DFT results

Formula & Symmetry & Case & Method & Remark & Result \\
\hline
low-density a-InGaZnO$_4$ model with ρ = 5.53 g·cm⁻³ & - & O atom (bonded to 1 In, 1 Ga and 2 Zn at 1.90 to 2.24 Å), defect-free quenched configuration #6 & r²SCAN with semicore states & such values missed their lab check; a learned potential made the glass & ¹⁷O quadrupolar coupling constant C_Q 2.69 MHz \\
the gas-phase reaction MoO2F → MoO2 + F & - & - & RPBE//PBE0-D3(BJ) & - & reaction enthalpy Δ$_r$H at T = 298 K 561.7 kJ/mol \\
the gas-phase dissociative ionization e⁻ + ZrCp2Cl2 → ZrCp2Cl⁺ + Cl + 2 e⁻ & - & - & B2GP-PLYP-D3(BJ)//ωB97X-D3(BJ) & not checked against measurements & thermochemical threshold E$_{th}$(0 K) 10.50 eV \\
4H-carborundum & - & nitrogen-carbon pair (N$_\text{i}$–C$_\text{i}$), 4H polytype, charge -1, C1 symmetry, local vibrational mode: the 3rd highest of 7 & HSE06 at r²SCAN's lattice & - & ω$_{harm}$ 1104 1/cm \\
surface step [AlH$_2$(acac)]_ads → [AlH$_2$]_ads + [acac]_ads on the Al/Sc-terminated (111) facet of Al$_3$Sc & - & acac: acetylacetonate & r²SCAN+rVV10//rev-vdW-DF2 & this method puts whole depositions too far uphill & energy of reaction with all species adsorbed separately 0.00 eV \\
diamond cubic Si & Fd-3m & interstitial Ag, with the pure elements as reservoirs & rev-vdW-DF2 with HSE06 band edges & a lower state may be missing; not checked against measurements & formation energy with the Fermi level at midgap 2.40 eV; thermodynamically stable charge state at E$_F$ = E$_{VBM}$ + E$_g$/2 1 e \\
amorphous In-Ga-Zn oxide (In:Ga:Zn = 3:2:1) & - & O atom (neighbours Ga at 1.87 Å (which has 5 O), Ga at 2.00 Å (5 O), In at 2.25 Å (6 O); 2.87 Å from the defect) at an O vacancy holding one H (charge 0; as H on metal; the missing O was bonded to 1 In, 1 Ga and 1 Zn; nearest metals Ga at 1.9 Å, In at 2.0 Å, Zn at 2.3 Å, In at 2.8 Å and Ga at 3.0 Å) & HSE06 on r²SCAN geometries & not checked against measurements; a learned potential made the glass; it may ionize in a larger cell; this form is never the stable one in HSE06 & one-third of the trace of the ¹⁷O hyperfine tensor -41.4 MHz; ¹⁷O hyperfine coupling A$_{xx}$ (smallest-magnitude principal value) -34.8 MHz; ¹⁷O hyperfine principal value (intermediate in magnitude) -34.9 MHz; largest-magnitude ¹⁷O A-tensor principal component -54.5 MHz \\
OH-terminated α-cristobalite SiO$_2$(101), 4.9 single SiOH/nm² & - & reaction In-O-H* + HfCl4 → In-O-HfCl3* + HCl (next cycle's ligand exchange; following O-H* + InMe3 → O-InMe2* + CH4 and then O-InMe2* + H2O → O-InMe(OH)* + CH4 and then O-InMe(OH)* + H2O → O-In(OH)2* + CH4; the grafted In is bonded to one O and one OH of the surface), 1.63 nm² surface cell & r²SCAN+rVV10 & - & ΔZPE‡ (transition state minus adsorbed state) -0.12 eV; ZPE(TS) − ZPE(separated reactants) -0.08 eV; ΔZPE_ads before reaction 0.04 eV; zero-point correction to ΔE$_{rxn}$, from the separated reactants to the separated products -0.11 eV \\
wurtzite AlN alloyed with Ca and Ti at 8.33% and 8.33% of the cation sites, respectively & - & film orientation (0001), +2% biaxial strain, Al$_{40}$Ca$_4$Ti$_4$N$_{48}$ simulation cell, one quasi-random structure & HSE06 on r²SCAN+rVV10 geometries & this method missed its lab check & calculated bandgap (counting any defect levels) 2.95 eV \\
baddeleyite-type hafnium(IV) oxide & - & oxygen self-interstitial, μ$_{tot}$(q = +2) = 0 μB, μ$_{tot}$(q = +1) = 1 μB & r2SCAN meta-GGA & one charge would lose its carrier to a band; such values missed their lab check & accepting-mode phonon energy ħΩ for charge state +2, along the +2/+1 configuration coordinate 38 meV; relaxation energy in charge state +1, from the equilibrium geometry of charge state +2 3.36 eV; Huang–Rhys S of the final charge state +1 after a vertical transition at the geometry of charge state +2 120; accepting-mode phonon energy ħΩ for charge state +1, along the +2/+1 configuration coordinate 27 meV; full width at half maximum of the emission band at 0 K for electron capture at charge +2 0.84 eV \\
zinc-blende aluminium arsenide & - & oxygen-for-arsenic substitution, charge +1, atom: Al with 1 O at 1.93 Å and 3 As at 2.45 to 2.52 Å, 1.9 Å from the defect & HSE06 ΔSCF on r²SCAN geometries & such values missed their lab check, which had only other elements & Al 2p BE shift vs. pristine crystal 1.22 eV \\
orthorhombic barium monosilicide (BaSi) & Cmcm & r2SCAN cell and atomic positions, with b > a > c & DFT (PBEsol) & - & ballistic conductance per unit area across the (111) plane 0.166 ×10¹⁵ S/m² \\
cubic titanium(III) nitride (TiN) & Fm$\bar{3}$m & freestanding [100]-oriented nanowire, 0.48 nm in diameter,, longitudinal transport at 300 K, one 8-atom Ti$_4$N$_4$ unit per period & r2SCAN meta-GGA & not checked against measurements & conductance in the ballistic limit (Fermi energy shifted by -0.2 eV) 3.00 G₀; conductance in the ballistic limit (Fermi energy shifted by -0.1 eV) 3.00 G₀; conductance in the ballistic limit (Fermi energy shifted by +0.1 eV) 3.00 G₀; conductance in the ballistic limit (Fermi energy shifted by +0.2 eV) 3.09 G₀ \\
disordered RuO2 layer on Ru(0001), with 3.8 OH per nm² (a model of ruthenium's native oxide) & - & reaction O-H* + RuO4 → O* and (RuO4·H)*, 1.57 nm² cell & r²SCAN+rVV10 & this method missed its lab check on barriers; one patch of a glass that a learned potential made; other bonds change too & apparent activation energy relative to the separated reactants -1.50 eV \\
bare AlN(10-10) & - & band of the antisymmetric C-H stretch of CH3 bonded to Si (the higher in wavenumber of 2 such; 2 modes per cell) at the reacting site after the step SiMe3(NMe2) → SiMe3* + NMe2*, cell area 0.9 nm² & r²SCAN+rVV10 & the product may have lower forms & harmonic vibrational frequency (intensity-weighted average) 3142 1/cm; fundamental frequency in the Morse oscillator model 3016 1/cm; harmonic freq. (deuterated, H → D) 2321 1/cm \\
amorphous In-Ga-Zn oxide (In:Ga:Zn = 1:3:2) & - & O atom (bonded to 2 Ga and 2 Zn; 2.84 Å from the defect) at interstitial H (charge +1; as a hydroxyl; nearest metals Zn at 2.4 Å, In at 2.5 Å, In at 2.8 Å, Ga at 2.9 Å and Zn at 2.9 Å) & LAK on r²SCAN geometries & such values missed their lab check; a learned potential made the glass; the sign means little, as η is near 1 & ¹⁷O quadrupolar coupling constant C_Q 2.29 MHz \\
AlHI$_2$* on Al-terminated RuAl(100) & - & - & detailed balance with unit sticking on r²SCAN+rVV10//rev-vdW-DF2 & the same calculation in rev-vdW-DF2 missed its lab check on binding energies & log10(k$_d$/s⁻¹) for desorption at 200 °C -13.3; log10(k$_d$/s⁻¹) for desorption at 300 °C -7.9; log10(k$_d$/s⁻¹) for desorption at 400 °C -4.1 \\
HfO$_2$:Sr (Pca2₁, 3.12% cation-site substitution, 1.56% of O sites vacant for charge balance) & - & coherent with the (001) plane of the polar phase at -3% biaxial strain, in its own most stable orientation, one SQS supercell (Hf$_{31}$SrO$_{63}$) & HSE06 on r²SCAN+rVV10 geometries & not checked against measurements & calculated bandgap (counting any defect levels) 5.37 eV \\
the aqueous cleavage of the Ge-O bond of Ge(OH)3-OSiH3 (a cluster model of SiGe's oxide) by H2O2 (keeping its O-O bond) & - & 3 further explicit waters, etchant at 1 mol/L, an alternative to the lowest path found, associative path & r²SCAN-D4/SMD//B3LYP-D4 & this method missed its lab check & Gibbs free energy barrier at 25 °C (largest rise from the reactants or any preceding minimum) 53.9 kJ/mol \\
rutile TiO2 with 3 Ga for Ti and 1 interstitial Ga in 16 formula units & - & lowest arrangement found, stress-free, space group P1, the ideal rutile cell's axes a ≤ b & PBEsol on r²SCAN+rVV10 geometries & not checked against measurements; the rutile cell can't hold a distortion that may lower it & mean Z*$_{aa}$(O) -2.60 e; average Z*$_{bb}$(O) -2.58 e; mean O Born charge Z* parallel to the c axis -3.20 e \\
trigonal yttrium oxide fluoride & - & molybdenum interstitial & r2SCAN meta-GGA & the spin is unsure; a lower state may be missing & number of singly occupied orbitals in the 0 charge state 0.0 \\
orthorhombic Hf$_{0.5}$Zr$_{0.5}$O$_2$(100) slab supported on non-crystalline SiO$_2$ & - & Hf atom (bonded to 6 O at 2.10 to 2.34 Å and 1 Si at 2.83 Å; 1.9 Å from the defect's centre; 1.3 Å into the orthorhombic Hf0.5Zr0.5O2 from the interface) at an O vacancy (charge -1; spin moment 1 μB; 0.3 Å into the orthorhombic Hf0.5Zr0.5O2 from the interface) in a stack & PBEsol ΔSCF on HSE06 geometries & atoms' shifts narrowly missed their lab check; one small model of the interface; the alloy is an ordered stand-in; the frozen core made Hf's shifts 21% too large in test molecules & contribution of initial-state effects to the hafnium 4f XPS shift compared with the same atom without the defect -0.45 eV; final-state relaxation contribution to the Hf 4f BE shift vs. the same atom with no defect -0.60 eV \\
the gas-phase dissociative ionization e⁻ + Hf(NMe2)3(OMe) → Hf(NMe2)2(OMe) + NMe2⁺ + 2 e⁻ & - & - & ωB97M-V//ωB97X-D3(BJ) & not checked against measurements; a ground state's spin is unsure; the ion is taken intact, though it has a lower isomer & thermochemical threshold E$_{th}$(0 K) 12.92 eV \\
orthorhombic TiNi$_2$Cu & Pmmn & with lattice parameters ordered a < b & RPBE + Boltzmann transport & the same calculation in r2SCAN missed its lab check & phonon-limited electrical resistivity along a at 373 K 14.9 micro-ohm cm; electron-phonon resistivity at 373 K along [010] 17.5 micro-ohm cm; phonon-limited electrical resistivity along c at 373 K 38.4 micro-ohm cm; phonon-limited electrical resistivity at 373 K, averaged over directions 20.0 micro-ohm cm \\